DFT results

Q: What does r2SCAN+rVV10 give for CaHgC4 (space group Fmmm, orthorhombic)?
A: The formation energy is -0.19 eV per atom.

Q: What does DFT (r2SCAN) give for Li2HfO3 (space group C2/m, monoclinic)?
A: The formation energy is -2.97 eV per atom.
When Li2HfO3 (monoclinic, C2/c) is measured, the formation enthalpy is -1774 kJ/mol (298 K).

Q: What does DFT (r2SCAN) give for YHf5Zr10O29Cl (space group P1, triclinic)?
A: The formation energy is -3.55 eV per atom.

Q: What does DFT (r2SCAN) give for La4Ni3Ir (space group R-3m, rhombohedral)?
A: The formation energy is -0.36 eV per atom.

Q: What does DFT (r2SCAN) give for Mn2Ge (space group P63/mmc)?
A: The formation energy is -0.15 eV per atom.

Q: What does DFT (r2SCAN) give for YTa3N6 (space group P21/m, monoclinic)?
A: The formation energy is -1.38 eV per atom.

Task: estimate the DFT (r2SCAN) result for Pd2SbAs2P (space group Pca21).
Answer: formation energy -0.30 eV per atom

Q: What does DFT (r2SCAN) give for beta-CdUO4?
A: The formation energy is -2.66 eV per atom.